DFT results

[PBEsol] tetragonal ordered Ga0.5Al0.5Sb (space group P-4m2, tetragonal): density = 4.876 g/cm³, mean distance to the closest neighbouring atom = 2.658 Å, lattice parameter a = 4.349 Å, c-axis length = 12.25 Å, average distance from the Sb site to its 4 nearest neighbors = 2.660 Å